First-principles data

Formula & Symmetry & Case & Method & Remark & Result \\
\hline
CH$_3$C(CH)NC(CH$_2$)NC(CH$_2$)CH$_3$* → CH$_3$C(CH)NC(CH$_2$)NC(CH$_2$)CH$_2$* + H*, Al/Cu-terminated η2-CuAl(001), axes b < c < a & - & - & harmonic transition-state theory on optB88-vdW//rev-vdW-DF2 & the same calculation in rev-vdW-DF2 missed its lab check on barriers & lg(k$_{fwd}$/s⁻¹) at 200 °C 2.8; lg(k$_{fwd}$/s⁻¹) at 300 °C 4.5; lg(k$_{fwd}$/s⁻¹) at 400 °C 5.7; log10 of the reverse reaction rate per site in s⁻¹ at unit coverages and 300 °C 8.2 \\
the product complex of the gas-phase ligand exchange Ru(Me-amd)2(CO)2 + SiH2I2 → Ru(Me-amd)I(CO)2 + SiH2IN(C(CH3)(NCH3))(CH3) & - & singlet; Me-amd: N,N'-dimethylacetamidinate & ωB97X-D3(BJ) & - & Si–N distance (bond formed in the reaction) 1.81 Å; MBO of the Si–N bond that forms in the reaction 1.56 \\
alpha-Al$_2$O$_3$ & - & Fe$_\text{i}$, neutral, 2 unpaired electrons, 1e20 defects/cm³ & r²SCAN + T-matrix and Boltzmann transport & this method missed its lab check; leaves out scattering by the defect's spin or reorientation & mean phonon relaxation rate due to defect scattering at 2 THz 5.2 ns⁻¹; mean phonon relaxation rate due to defect scattering at 3 THz 200 ns⁻¹; mean phonon relaxation rate due to defect scattering at 4 THz 250 ns⁻¹; mean phonon relaxation rate due to defect scattering at 6 THz 200 ns⁻¹; mean phonon relaxation rate due to defect scattering at 8 THz 170 ns⁻¹; mean phonon relaxation rate due to defect scattering at 12 THz 150 ns⁻¹ \\
Cu(111)/Si-terminated 3C-SiC(111) coincidence interface containing Ge & - & substituting on the most compressed Cu site, one solute atom per 0.72 nm², matched at 13:9 surface cells, rotated by 13.9°, SiC strained by -1.4% and -1.4% & DFT-r2SCAN & not checked against measurements; an idealized interface, with no sites tried inside the SiC & segregation energy from substitutional solution in bulk copper (negative when the solute is bound) -0.03 eV \\
the first intermediate in the aqueous cleavage of the Si-O bond of SiF3-OHf(OH)3 (a cluster model of a silicate of Hf) by OH⁻ & - & 3 further explicit waters, etchant at 1 mol/L, associative path; at this point: adduct & ωB97M-V/SMD//B3LYP-D4 & - & Wiberg bond order (WBO) of the silicon–oxygen bond to the leaving group 0.78; IAO charge on the central Si atom 1.97 e; q$_{IAO}$(leaving O) -0.98 e \\
La/Al co-doped BaTiO$_3$ perovskite (3 La replacing Ba and 3 Al replacing Ti per 8 f.u.) & - & one quasi-random cell, stress-free & DFT-PBEsol & not checked against measurements & E − 0.625 E(perovskite BaTiO$_3$) − 0.375 E(perovskite LaAlO$_3$) 140.1 meV per formula unit \\
a-In–Ga–Zn–O with cation ratio In:Ga:Zn = 3:1:1 & - & O atom (bonded to 3 In and 1 Zn; 3.18 Å from the defect) at an O vacancy (charge 0; the missing O was bonded to 2 In and 2 Zn; nearest metals Zn at 1.4 Å, Zn at 1.5 Å, In at 2.4 Å, In at 2.6 Å and Zn at 3.6 Å) & LAK on r²SCAN geometries & such values missed their lab check; a learned potential made the glass & NQCC C_Q for ¹⁷O -2.21 MHz \\
α-cristobalite SiO$_2$(101) with 4.9 × 10¹⁴ Si-CH$_3$ cm⁻² & - & etch step (*O)3Si(CH3) + HF(g) + H2O(g) → (*O)2SiF(CH3) + *OH + H2O(g) (HF breaking the Si-O back bond, with H2O as the proton's relay), 1.63 nm² cell & HSE06-D3(BJ)//r²SCAN+rVV10 with a CCSD(T) cluster correction & not checked against measurements; a better way to the gas may need less & desorption energy E$_{des}$ of the volatile product 0.14 eV \\
aqueous peroxyacetic-acid/HF oxidation of the Si-Ge bond in Si(OH)$_3$-GeH$_3$ (a SiGe cluster model) & - & 3 further explicit waters, etchant at 1 mol/L, its parts already together, multistep oxidation & ωB97M-V/C-PCM//B3LYP-D4 & this method missed its lab check; the change with temperature is unreliable; ωB97M-V's barriers for Ge and SiGe are far above those from measured etch rates & base-10 logarithm of the per-bond Eyring rate in s⁻¹ at 80 °C and a pre-associated etchant concentration of 1 mol L⁻¹ -2.0 \\
product complex of the gas-phase protolysis Mo((CH3)3CN)2(N(CH3)2)2 + HI → Mo((CH3)3CN)2(N(CH3)2)I + HN(CH3)2 & - & singlet & PBE0-D3(BJ)//ωB97X-D3(BJ) & not checked against measurements & relative enthalpy at 298 K (vs. separated reactants) -136.9 kJ/mol \\
cubic Sc$_2$O$_3$ & - & H$_\text{i}$-F$_\text{O}$, charge 0, C1 symmetry, local vibrational mode: the 3rd highest of 3 & DFT-r2SCAN & - & proportion of the vibrational mode's kinetic energy localised on the hydrogen of the defect 0.87; fractional contribution to the kinetic energy of the mode from one oxygen atom located 2.31 Å from the defect hydrogen 0.02; fractional contribution to the kinetic energy of the mode from one oxygen atom located 2.44 Å from the defect hydrogen 0.02; angular deviation from ⟨111⟩ of the motion of the hydrogen atom in the defect 7 degrees \\
a-In-Zn-O (cation ratio In:Zn = 2:1) & - & O atom (bonded to 3 In and 1 Zn; 3.06 Å from the defect) at interstitial H (charge -1; as H on metal; nearest metals In at 1.8 Å, In at 1.8 Å, In at 3.2 Å, In at 3.5 Å and In at 3.6 Å) & DFT-r2SCAN & such values missed their lab check; a learned potential made the glass; usually not the lowest form at this charge; includes a lasting rearrangement of the glass & NQCC C_Q for ¹⁷O 3.51 MHz; asymmetry parameter of the nuclear quadrupole interaction 0.57 \\
a-Ga-Zn-O (cation ratio Ga:Zn = 1:1) & - & O atom (bonded to 2 Ga and 1 Zn; 2.10 Å from the defect) at interstitial H (charge +1; as a hydroxyl; nearest metals Zn at 2.4 Å, Ga at 2.4 Å, Zn at 2.4 Å, Ga at 2.6 Å and Zn at 3.0 Å) & DFT-r2SCAN & not checked against measurements; a learned potential made the glass; without the cell's charged background, about 0.2 eV higher per unit of positive charge; with the core hole its sign may differ & initial-state chemical shift of the O 1s binding energy from its mean in the defect-free film 0.15 eV; O 1s binding energy shift in the initial-state approximation, relative to the same atom without the defect 0.23 eV \\
beta-Ga$_2$O$_3$ & - & V$_\text{O}$-N$_\text{O}$, on the O site with 4 Ga neighbours at a mean 2.01 Å and the O site with 3 Ga neighbours at a mean 1.87 Å, net spin 0 μB at charge +3 and 1 μB at charge +2 & DFT-HSE06 & the pair isn't bound at some charges & ε(+3/+2) − E$_v$ 1.04 eV; E$_c$ − ε(+3/+2) 3.17 eV \\
a-In–Ga–Zn–O with cation ratio In:Ga:Zn = 3:1:2 & - & nearest metal to an H on metal at interstitial H (charge -1) & r²SCAN ΔSCF & not checked against measurements; a learned potential made the glass; some sites include a lasting rearrangement of the glass; most sites probably have a lower form & In 3d XPS BE shift variability between sites where the probed atom is In (1 SD, n = 10) 0.19 eV \\
beta-Si$_3$N$_4$ & P6$_3$/m & H$_\text{i}$-V$_\text{N}$, on the N site with 3 Si neighbours at a mean 1.74 Å, net spin 0 μB at charge -2 and 1 μB at charge -3 & DFT-HSE06 & such values missed their lab check & reorganization energy in charge state -2, from the optimized geometry of charge state -3 1.14 eV; S (q = -2, from the q = -3 geometry) 21; effective vibrational energy ħΩ of the charge -2 state along the -2/-3 configuration coordinate 48 meV; reorganization energy in charge state -3, from the optimized geometry of charge state -2 0.96 eV; S (q = -3, from the q = -2 geometry) 18; effective vibrational energy ħΩ of the charge -3 state along the -2/-3 configuration coordinate 45 meV \\
wurtzite AlN & P6$_3$mc & N$_\text{i}$-S$_\text{N}$, in its lowest form at each charge & DFT-HSE06 & not checked against measurements & relaxation volume in charge state 0 18.7 Å^3; slope of the defect formation energy versus biaxial strain in the (001) plane (tensile positive) for charge state 0 -413 meV/%; strain sensitivity of the defect formation energy under [100] uniaxial tensile stress, signed minimum over orientations (q = 0) -180 meV/%; strain derivative of the defect formation energy for uniaxial stress along [100] (tensile strain positive), charge state 0, maximum over defect orientations -79 meV/% \\
short-circuited bottom SrRuO$_3$(001) (SrO-terminated) / tetragonal P4mm BaTiO$_3$(001) / top SrVO$_3$(001) (SrO-terminated) capacitor & - & 17 cation planes thick, ending in TiO2, cubic perovskite SrRuO3 and cubic perovskite SrVO3 strained to fit the film, abrupt single-domain model, polarized away from the top interface, reached by spontaneous reversal from the opposite polarity & RPBE on r²SCAN+rVV10 geometries & not checked against measurements; sensitive to spin; a band edge is near the Fermi level in r2SCAN+rVV10, so carriers may spill into the film & out-of-plane electric field in the film (negative when opposite to the polarization) -1.2 MV/cm \\
silicon-rich amorphous SiN:H network in which H makes up 13% of the atoms (Si$_{52}$N$_{56}$H$_{16}$ cell) & - & reaction Si-Si + NH3 → Si-NH2 + H-Si of one molecule with one Si-Si bond, mean over 3 typical bonds & r²SCAN+rVV10 & this method missed its lab check on reaction energies; the glass is a bond-switching model; many such bonds gave no path & E(product) − E(empty glass) − E(free molecule) 0.74 eV \\
Ta-substituted InGaZnO$_4$ (R3m, 11.1% of the Ga sublattice, 1.4×10²¹ cm⁻³) & - & crystal with Ga and Zn in separate layers, periodic array of neutral dopants, at the undoped r2SCAN lattice, site symmetry m, no spin-orbit coupling & DFT-r2SCAN & the same calculation in HSE06 missed its lab check; another form is close in energy, and other methods may prefer it & E$_F$ − E$_V$ 3.623 eV; blue shift of the absorption edge 1.881 eV; electron conductivity effective mass 0.650 m₀; intraband plasma frequency 2.40 eV \\
antipolar orthorhombic (Pbca) HfO2 with Ce on 12.5% of the cation sites & - & clamped to the polar phase's (111) plane at -2% biaxial strain, in its own lowest orientation, one quasi-random Hf28Ce4O64 cell & DFT-r2SCAN & not checked against measurements & shortest pseudocubic lattice parameter 5.040 Å; b$_{pc}$ (a$_{pc}$ ≤ b$_{pc}$ ≤ c$_{pc}$) 5.093 Å; longest pseudocubic lattice parameter 5.232 Å \\
a-Ga-Zn-O (cation ratio Ga:Zn = 1:2) & - & O atom (bonded to 1 Ga and 3 Zn; 3.96 Å from the defect) at interstitial H (charge +1; as a hydroxyl; nearest metals Ga at 2.4 Å, Zn at 2.4 Å, Zn at 2.5 Å, Zn at 2.9 Å and Zn at 3.0 Å) & DFT-r2SCAN & not checked against measurements; a learned potential made the glass; includes a lasting rearrangement of the glass; without the cell's charged background, about 0.2 eV higher per unit of positive charge; with the core hole its sign may differ & initial-state chemical shift of the O 1s binding energy from its mean in the defect-free film 0.36 eV; O 1s binding energy shift in the initial-state approximation, relative to the same atom without the defect 0.01 eV \\
hydroxylated m-ZrO$_2$(001) (7.5 bridging OH nm⁻²) after exchange of 0.9 OH nm⁻² for F & - & reaction OH(surface) + 1/2 F2(g) → F(surface) + 1/2 O2(g) + 1/2 H2(g), 1.07 nm² cell & RPBE//r²SCAN+rVV10 & not checked against measurements & average reaction energy from zero to this coverage -0.92 eV \\
polar o-phase HfO$_2$ (Pca21, No. 29) with Se at an anion-site fraction of 6.25% & - & stress-free, Hf32O60Se4 cell & DFT-HSE06 & not checked against measurements & computed VBM–CBM gap (counting any defect levels) 3.4 eV \\
gaseous ScI2 & - & name: scandium diiodide & binary-encounter-Bethe (BEB) theory on Hartree-Fock orbitals with an ωB97M-V threshold & not checked against measurements; its ionization threshold is unsure & electron-impact ionisation rate coefficient for Maxwellian electrons at kT = 2 eV 9.9e-16 m³/s; electron-impact ionisation rate coefficient for Maxwellian electrons at kT = 3 eV 6.7e-15 m³/s; electron-impact ionisation rate coefficient for Maxwellian electrons at kT = 5 eV 3.5e-14 m³/s; electron-impact ionisation rate coefficient for Maxwellian electrons at kT = 10 eV 1.4e-13 m³/s \\
substitutional indium (In_Hf) near the interface in an amorphous HfO$_2$-on-InGaZnO$_4$ stack, both layers amorphous & - & 0.4 Å into the amorphous HfO2 from interface 1, at a site bonded to 6 O & DFT-HSE06 & one site in one model & M$_{tot}$ (spin) for charge state +1 0.00 μ_B; shortest bond distance from the In atom, to a neighbouring O, charge state +1 1.980 Å; IAO charge on the indium atom (q = +1) 1.14 e \\
W & Im-3m & ordered Al-for-W substitution (1 per 16 W sites), neutral W15Al cell of symmetry Pm-3m & DFT-PBEsol & - & average lattice parameter a referred to the host unit cell 3.147 Å \\
Al$_{0.25}$Ga$_{0.75}$N grown pseudomorphically on GaN(0001) & - & N atom (bonded to 4 Ga at 1.95 to 2.08 Å; 3.0 Å from the defect's centre; 6.2 Å into the GaN from the interface at the N face (000-1) of GaN) at an N vacancy (charge -1; 6.2 Å into the GaN from the interface at the N face (000-1) of GaN) in a stack & HSE06 ΔSCF & atoms' shifts narrowly missed their lab check; one small model of the interface; the alloy is an ordered stand-in & N 1s core-level shift relative to the same atom in the defect-free structure -0.42 eV \\
hydroxylated anatase-phase TiO$_2$ (001), terminal OH site density 4.7 per nm² & - & reaction O-H* + O-TiI3* → (O)2TiI2* + HI (later ligand exchange; following O-H* + TiI4 → O-TiI3* + HI; the grafted Ti is bonded to one O and one OH of the surface), 1.28 nm² cell & r²SCAN+rVV10 & this method missed its lab check on barriers & forward reaction barrier, E$_a$,fwd 0.41 eV; barrier for the back reaction of the adsorbed products 0.27 eV; overall barrier height, largest energy difference between any state and a later, higher one, counting desorption 0.43 eV \\
ordered Mg$_{0.5}$Zn$_{0.5}$O & Pmc2$_1$ & Cr$_\text{Mg}$, an ordered alloy & r²SCAN with HSE06 band edges & a further charge may be stable; a charge may not be stable; this method missed its lab check & maximum stable charge state 3 e \\
SiI$_4$ adsorbate on a bare m-HfO$_2$(-111) slab & - & coverage 0.76 per nm², reacted: split into SiI3 (on Hf and O) and I (on Hf), 1 I-Si bond opened & ωB97M-V//r²SCAN+rVV10 & not checked against measurements; other products may be lower & adsorption energy of the reacted state relative to the gas-phase molecule (negative if exothermic) -3.57 eV \\
zincblende AlAs & F-43m & Ti$_\text{Al}$, net spin 1 μB at charge 0 and 2 μB at charge -1 & HISS & such values missed their lab check & vertical emission energy for recombination of a conduction band electron with the defect in charge state 0 0.49 eV; vertical absorption energy for exciting an electron from the defect at charge -1 to the conduction band 0.82 eV; vertical luminescence energy for valence-band hole capture, initial defect charge -1 1.56 eV; Franck-Condon photoionization energy for hole release from charge 0 1.89 eV \\